GGA-PBEsol gives a single Co adatom on 1.5% biaxially tensile-strained Au(111) (remark: not checked against measurements) a hopping diffusion barrier E_hop along the lowest-barrier direction of 0.113 eV and an activation barrier for atomic exchange between the adatom and the surface layer of 0.707 eV.
GGA-PBEsol gives a single Ti adatom on Cu(111) under 3% of biaxial tension (remark: not checked against measurements) a hopping diffusion barrier E_hop along the lowest-barrier direction of 0.025 eV.
rev-vdW-DF2 predicts that a single hydrogen adatom on a bare TaC(100) surface (remark: the same calculation in r2SCAN+rVV10 missed its lab check on barriers) has a hopping diffusion barrier E_hop along the lowest-barrier direction of 0.678 eV.
GGA-PBEsol predicts that a single In adatom on bare MgO(100) (remark: the same calculation in r2SCAN+rVV10 missed its lab check on barriers) has a hopping diffusion barrier E_hop along the lowest-barrier direction of 0.019 eV.
GGA-PBEsol gives a single Ag atom adsorbed on bare Si(100) in the p(2×2) asymmetric-dimer reconstruction (remark: the same calculation in r2SCAN+rVV10 missed its lab check on barriers; the search for paths was incomplete) a hopping diffusion barrier E_hop along the lowest-barrier direction of 0.419 eV and a hopping diffusion barrier E_hop along the next-easiest direction after the easiest of 0.586 eV.
HSE06//r²SCAN+rVV10 gives a single Ti adatom on monolayer WSe2 (remark: the same calculation in r2SCAN+rVV10 missed its lab check on barriers) a hopping diffusion barrier E_hop along the lowest-barrier direction of 0.208 eV.
GGA-PBEsol gives a single Ti adatom on monolayer h-BN under 1.5% of biaxial tension (remark: the same calculation in r2SCAN+rVV10 missed its lab check on barriers; a closer site of lower spin may have been missed) a hopping diffusion barrier E_hop along the lowest-barrier direction of 0.294 eV.
RPBE gives a single S adatom on the Mo(211) surface (remark: the same calculation in r2SCAN+rVV10 missed its lab check on barriers) a hopping diffusion barrier E_hop along the lowest-barrier direction of 0.232 eV and a hopping diffusion barrier E_hop along the next-easiest direction after the easiest of 0.359 eV.
GGA-PBEsol predicts that a single Sb adatom on the Al(111) surface (remark: the same calculation in r2SCAN+rVV10 missed its lab check on barriers) has a hopping diffusion barrier E_hop along the lowest-barrier direction of 0.197 eV.
r²SCAN+rVV10 gives a single W atom adsorbed on Ta(110) at a biaxial strain of −3% (remark: not checked against measurements) a hopping diffusion barrier E_hop along the lowest-barrier direction of 0.728 eV.
RPBE gives a single Co adatom on Co(0001) with 25% of the surface-layer atoms replaced by Ga (remark: not checked against measurements; the added element's arrangement is assumed) a hopping diffusion barrier E_hop along the lowest-barrier direction of 0.654 eV.
RPBE gives one Cu atom adsorbed on two Ag monolayers grown pseudomorphically on Pt(111) (remark: not checked against measurements; the added element's arrangement is assumed) a hopping diffusion barrier E_hop along the lowest-barrier direction of 0.026 eV.
rev-vdW-DF2 gives a single H adatom on monolayer MoTe2 (remark: the same calculation in r2SCAN+rVV10 missed its lab check on barriers; the program warned about an electronic state) a hopping diffusion barrier E_hop along the lowest-barrier direction of 1.122 eV.
rev-vdW-DF2 predicts that a single Ga adatom on the adsorbate-free Ti-terminated TiN(111) face (remark: the same calculation in r2SCAN+rVV10 missed its lab check on barriers; the program warned about an electronic state) has a hopping diffusion barrier E_hop along the lowest-barrier direction of 0.210 eV.
r²SCAN+rVV10 predicts that a single Cr adatom on the Ag(100) surface (remark: this method missed its lab check on barriers) has a hopping diffusion barrier E_hop along the lowest-barrier direction of 0.450 eV and an activation barrier for atomic exchange between the adatom and the surface layer of 0.672 eV.
rev-vdW-DF2 predicts that a single In adatom on bare wurtzite ZnO(10-10) (remark: the same calculation in r2SCAN+rVV10 missed its lab check on barriers) has a hopping diffusion barrier E_hop along the lowest-barrier direction of 0.295 eV and a hopping diffusion barrier E_hop along the next-easiest direction after the easiest of 1.134 eV.